Calculated properties

| compound | symmetry | theory | result |
|---|---|---|---|
| La2MgZrO | P4/mmm | DFT-r2SCAN | number of electrons in occupied 5d states per La atom 2.5; mean energy of the filled lanthanum 5d states measured from the Fermi level -1.29 eV; number of electrons in occupied 4f states per La atom 0.1; mean energy of the filled lanthanum 4f states measured from the Fermi level -1.41 eV; number of electrons in occupied 4d states per Zr atom 2.7; mean energy of the filled zirconium 4d states measured from the Fermi level -1.59 eV |
| intermetallic NbCo₅Al₄ | P4/mmm | DFT-r2SCAN | number of electrons in occupied 4d states per Nb atom 4.3; mean energy of the filled niobium 4d states measured from the Fermi level -2.49 eV; number of electrons in occupied 3d states per Co atom 8.0; mean energy of the filled cobalt 3d states measured from the Fermi level -2.11 eV; number of electrons in occupied 3p states per Al atom 2.4; mean energy of the filled aluminum 3p states measured from the Fermi level -4.32 eV |